Simulation summary

When Sn<sub>2</sub>CaSrO<sub>6</sub> (space group Fm-3m) is calculated with DFT-PBEsol, the volume is 13.1 Å³ per atom.

We ran RPBE on LiTlI<sub>2</sub> (space group P4/mmm) and found that its electron effective mass is 0.62 electron masses.

When Au<sub>2</sub>O<sub>3</sub> (space group Fdd2) is calculated with DFT (LDA) (remark: doubtful: it includes the strain energy of another functional's geometry), the formation energy is -0.30 eV per atom. Measurements on it find a formation enthalpy of -13 kJ/mol.

We ran DFT (LDA) on B<sub>4</sub>N<sub>3</sub>P (space group P-6m2) and found that its electron effective mass is 0.08 electron masses.

We ran DFT-PBEsol on NbTiSiGe (space group Pmmm) (uniaxial strain ε = +2% along [001]) and found that its longest distance from Ge to its first shell of neighbours is 3.026 Å and its mean transverse strain is -0.753 %.

We ran MACE-MPA-0 (machine-learned potential) on HgCd<sub>3</sub>S<sub>2</sub>Se<sub>2</sub> (space group Pmm2) (remark: without LO-TO splitting) and found that its highest zone-center phonon is 251 cm⁻¹.

We ran DFT-PBE on GeWO<sub>5</sub> (space group Pmma) (uniaxial strain ε = +0.5% along [100]) and found that its energy relative to the unstrained cell is 0.185 meV/atom and its uniaxial stress, positive in tension is 1.286 GPa.

We ran DFT-PBE on Ti<sub>2</sub>ZrHfSi<sub>4</sub> (space group Pm) (uniaxial strain ε = +1.5% along [001]) and found that its longest distance from Hf to its first shell of neighbours is 2.858 Å and its mean transverse strain is -0.421 %.

We ran HSE06@PBE on YB<sub>3</sub>O<sub>6</sub> (space group Ibam) (+1.2% isotropic strain within the (100) plane) and found that its computed smallest direct gap is 7.234 eV.

When SnTi3Se8 (space group P-4) is calculated with DFT-PBEsol, the hole mass (harmonic mean over directions) is 1.232 m_e.

When PdRuSi<sub>2</sub> (space group P2<sub>1</sub>) is calculated with DFT-r2SCAN, the volume is 13.3 Å³ per atom.

We ran PBE+D4 on Al<sub>2</sub>LuLaO<sub>6</sub> (space group I-42m) (+2% isotropic strain within the (001) plane) and found that its hole mass (harmonic mean over directions) is 1.242 m_e.

When Al<sub>6</sub>GaN<sub>7</sub> (space group R3m) (at 20 GPa) is calculated with PBE+D3, the volume is 9.8 Å³ per atom.

We ran DFT-PBEsol on GaAgCo (space group P3m1) (non-spin-polarized) and found that its volume is 13.9 Å³ per atom.

When Ta<sub>2</sub>O<sub>5</sub> (space group Pmm2) (+3.6% isotropic strain within the (001) plane) is calculated with DFT-PBEsol, the hole mass (harmonic mean over directions) is 1.947 m_e, the energy relative to the unstrained cell is 38.06 meV/atom and the mean in-plane stress, positive in tension is 13.87 GPa.

We ran DFT-PBEsol on AlGa<sub>3</sub>As<sub>3</sub>Sb (space group P3m1) and found that its bulk modulus is 63 GPa.